First-principles data

tetragonal Sc2VO5 (I-4, no. 82)
functional: r2SCAN
largest spin moment on one atom: 1.008 μB